Computed values

Task: estimate the PET-MAD-S 1.6 (machine-learned potential) result for a sheet of Sn4N4Cl3Br.
Answer: mean in-plane Young's modulus of the sheet 132.1 N/m

Task: estimate the PBEsol result for an ultrathin sheet of Ga2SeS.
Answer: mean in-plane Young's modulus of the sheet 75.81 N/m

Q: What does RPBE give for an ultrathin sheet of boron phosphide (BP)?
A: The mean in-plane Young's modulus of the sheet is 131.1 N/m.

Task: estimate the PBE result for an ultrathin sheet of platinum diselenide (PtSe2).
Answer: mean in-plane Young's modulus of the sheet 66.87 N/m

Q: What does r2SCAN give for an ultrathin sheet of Ge2Bi2S5?
A: The mean in-plane Young's modulus of the sheet is 138.3 N/m.

Q: What does PBEsol give for a sheet of Sb?
A: The mean in-plane Young's modulus of the sheet is 39.10 N/m.

Q: What does PET-OMat-S (machine-learned potential) give for an ultrathin sheet of WMoTe4?
A: The mean in-plane Young's modulus of the sheet is 76.47 N/m.

Task: estimate the PET-OMat-S (machine-learned potential) result for an ultrathin sheet of lead sulphide (PbS).
Answer: mean in-plane Young's modulus of the sheet 48.58 N/m

Task: estimate the r2SCAN result for an ultrathin sheet of MoSeTe.
Answer: mean in-plane Young's modulus of the sheet 95.73 N/m

Q: What does r2SCAN give for an ultrathin sheet of SnTeSe?
A: The mean in-plane Young's modulus of the sheet is 46.14 N/m.

Task: estimate the PBEsol result for an ultrathin sheet of AuP.
Answer: mean in-plane Young's modulus of the sheet 24.27 N/m

Q: What does PET-MAD-S 1.6 (machine-learned potential) give for an ultrathin sheet of ZnSnS2?
A: The mean in-plane Young's modulus of the sheet is 66.02 N/m.

Q: What does PET-MAD-S 1.6 (machine-learned potential) give for an ultrathin sheet of boron antimonide (BSb)?
A: The mean in-plane Young's modulus of the sheet is 92.83 N/m.

Q: What does PET-OMat-S (machine-learned potential) give for an ultrathin sheet of cadmium(II) chloride (CdCl2)?
A: The mean in-plane Young's modulus of the sheet is 23.83 N/m.

Task: estimate the PBE result for an ultrathin sheet of AlBAs2.
Answer: mean in-plane Young's modulus of the sheet 71.60 N/m

Task: estimate the PBEsol result for a sheet of BN.
Answer: mean in-plane Young's modulus of the sheet 276.8 N/m